| Formula | Space group | System | Functional | Remark | Result | experiment |
|---|---|---|---|---|---|---|
| Al4N2PAs | No. 25 | - | HSE06+D3(BJ) | doubtful: it includes the strain energy of another functional's geometry | formation energy -0.3 eV atom⁻¹ | - |
| C12H10I2ZnN2O4 | P-1 | - | rVV10 | doubtful: the cell isn't fully relaxed | B_0 14 GPa | - |
| Fe3Co6Ni2Pd4 | Cm | Cm order with 33% unlike pairs | PBEsol | - | D(E) averaged from about 0.4 eV below to about 0.4 eV above E_F 1.216 states/eV per atom; spin polarization near E_F -60.00 %; maximum spin magnetic moment on a single atom 2.593 Bohr magnetons; energy measured from that of the Cm ordering with an unlike-pair fraction of 67% 8.700 meV per atom | - |
| Cr2B | No. 140 | -1% biaxial strain parallel to (001) | r2SCAN+rVV10 | - | theoretical band gap E_g 0.0 eV | unstrained Cr2B (tetragonal, I4/mcm): band gap 0 eV (metallic, no gap) |
| Co2Pd2Fe3 | No. 107 | - | r2SCAN | - | D(E) averaged from about 0.2 eV below to about 0.2 eV above E_F 0.499 states/eV per atom; spin polarization near E_F -54.60 %; maximum spin magnetic moment on a single atom 3.106 Bohr magnetons | - |
| Mn2GeSe4 | No. 121 | -0.8% [001] uniaxial strain | PBEsol | - | conduction-band effective mass 0.83 m0 | - |
| V2Sn3Se10 | No. 164 | at a pressure of 8 GPa | PBEsol+SOC | - | magnetic moment 0.2 Bohr magnetons per atom | - |
| Al5Ga3N4As4 | Cm | - | PET-MAD-S 1.6 (machine-learned potential) | - | lowest optical-branch frequency at the BZ center (negative for an imaginary mode) 55.31 cm-1 | - |
| YHfNi2 | No. 123 | - | MACE-MPA-0 (machine-learned potential) | - | C44 18.83 GPa; Voigt-Reuss-Hill Poisson ratio ν_VRH 0.352; polycrystalline longitudinal elastic wave velocity v_l 3.942 km/s; transverse elastic wave velocity in the polycrystal 1.886 km/s; elastic Debye temperature θ_D 240.9 K | - |
| CuScSe2 | No. 156 | - | PET-OMAD-S+D3(BJ) (machine-learned potential) | - | formation energy -1.1 eV atom⁻¹ | - |
| Mn6PtPd | No. 225 | - | PBEsol | - | spin polarization near E_F 13.11 %; maximum spin magnetic moment on a single atom 0.445 Bohr magnetons | - |
| Rb3ReH6 | No. 225 | lattice fixed to that of Cs3ReH6 | SCAN | - | D(E) averaged from about 0.2 eV below to about 0.2 eV above E_F 0.637 states/eV per atom; spin polarization near E_F -100 %; maximum spin magnetic moment on a single atom 1.895 Bohr magnetons | - |